Computed values

* monoclinic Ga2O3, Cl substituting for O (Cl(O)), threefold-coordinated O site with two octahedral Ga neighbors, +1 charge state, free-carrier scattering neglected, defect concentration 1 × 10²⁰ cm⁻³: r²SCAN + T-matrix and Boltzmann transport (remark: this method missed its lab check on dopants that give free carriers; the defect's scattering is probably a little low) mean defect scattering rate of 1.5 THz phonons 0.92 ns⁻¹, mean defect scattering rate of 2 THz phonons 4.4 ns⁻¹, mean defect scattering rate of 3 THz phonons 42 ns⁻¹, mean defect scattering rate of 4 THz phonons 55 ns⁻¹, mean defect scattering rate of 6 THz phonons 66 ns⁻¹
* 3C-SiC [F-43m], La on Si's site, charge -1, no free-carrier scattering, 1e20 defects/cm³: HSE06 (partly with r²SCAN force constants) + T-matrix and Boltzmann transport (remark: the same calculation in r2SCAN missed its lab check on dopants that give free carriers; the defect's scattering is probably a little low; from a small supercell, whose images affect the defect strongly) mean defect scattering rate of 2 THz phonons 5.6 ns⁻¹, mean defect scattering rate of 3 THz phonons 840 ns⁻¹, mean defect scattering rate of 4 THz phonons 140 ns⁻¹, mean defect scattering rate of 6 THz phonons 69 ns⁻¹, mean defect scattering rate of 8 THz phonons 110 ns⁻¹, mean defect scattering rate of 12 THz phonons 84 ns⁻¹